Calculations on O2ScSr in Pmn21 with DFT-r2SCAN yield a formation energy from the elements of -3.11 eV atom⁻¹.

With PET-MAD, by classical dynamics, we obtain for LiN4Si3 in Cmc21 (temperature: 1600) a linear thermal expansivity α averaged over 300–1600 K in MD with a foundation potential of 8.4 ×10⁻⁶ K⁻¹.

With DFT-r2SCAN, we obtain for O2PbZr2 in I4/mmm a total magnetic moment per atom of 0.00 μ_B/atom.

Calculations on beta-Ga2MnS4 with DFT-r2SCAN yield a ρ of 3.52 g/cm³, a formation energy with respect to competing phases of -12 meV/atom and an E_coh per atom of 3.88 eV atom⁻¹. Experimentally, it has a density of 3.54 g/cm³ (β, quenched from 950-1000 C, X-ray density).

With DFT-r2SCAN, we obtain for AsBaNSn2 in P1 a total magnetic moment per atom of 0.00 μ_B/atom.

Calculations on PrCd3O5 in R-3m with DFT-r2SCAN yield a formation energy from the elements of -1.71 eV atom⁻¹.

Calculations on Br3CCs4N in Aem2 with DFT-r2SCAN yield a shear modulus of elasticity of 7 GPa and a Young's modulus (Y) of 19 GPa.

With r2SCAN+rVV10, we obtain for Mn4Fe3Sb3 in P-3m1 a total magnetic moment per atom of 0.00 μ_B/atom.

With DFT-r2SCAN, we obtain for Zr2FeZn in Fm-3m a maximum local magnetic moment of 1.96 μB, a saturation magnetization of 0.05 T, an abs(P(EF)) of 18 % and an energy of the lowest non-ferromagnetic order relative to the ferromagnetic state of 125 meV per magnetic atom.

With DFT-r2SCAN, we obtain for a (110)-oriented surface of Si3TiW4 in I4/mcm a work function Φ of 4.85 eV.

With r2SCAN+U+rVV10, we obtain for Co2O5Sb2 in Pbam a calculated Eg (direct) of 2.80 eV.

Calculations on F8SbV in C2/m with r2SCAN+rVV10 yield a total magnetic moment per atom of 0.00 μ_B/atom.

Calculations on CuO3Si in Pnma with r2SCAN+U (remark: the magnetic order is undecided) yield a maximum local magnetic moment of 0.74 μB, a saturation magnetization of 0.10 T and an energy of the lowest non-ferromagnetic order relative to the ferromagnetic state of 0.0 meV per magnetic atom.

With r2SCAN+rVV10, we obtain for FeGeScSe5 in R3m a mean atomic volume of 22.0 Å^3/atom.

With r2SCAN+U, we obtain for Fe3In4MnO12 in P63/mmc a formation energy from the elements of -1.85 eV atom⁻¹.

With r2SCAN+rVV10, we obtain for Pt2Se6SnV in Pnnm a formation energy from the elements of -0.57 eV atom⁻¹.

Calculations on the (0001) surface of MnSnO3 in R3c with r2SCAN+U yield a surface formation energy of 1.11 J m-2.

Calculations on Fe2GaGe in P4/mmm with DFT-r2SCAN yield a ρ of 7.94 g/cm³, a formation energy with respect to competing phases of 202 meV/atom, an E_coh per atom of 3.90 eV atom⁻¹ and a DOS at the Fermi level of 0.55 per eV per atom.

Calculations on Au4CsLa in P4/nbm with DFT-r2SCAN yield a mean atomic volume of 28.4 Å^3/atom.

With DFT-r2SCAN, we obtain for CuFe2Ni in P4/mmm a total magnetic moment per atom of 1.63 μ_B/atom.

Calculations on ZrSnSiO6 in P-31c with r2SCAN+rVV10 yield a calculated electronic band gap of 3.46 eV.

With DFT-r2SCAN, we obtain for Ni2Mn3O8 in C2/m a mean atomic volume of 9.8 Å^3/atom.

With r2SCAN+U, we obtain for Cu3FeO9Rh4 in P-6m2 a calculated electronic band gap of 0.47 eV.

With r2SCAN+U, we obtain for BaNiO4Y in C2/m (remark: the magnetic order is undecided) a maximum local magnetic moment of 1.45 μB, a saturation magnetization of 0.12 T and an energy of the lowest non-ferromagnetic order relative to the ferromagnetic state of 0.0 meV per magnetic atom.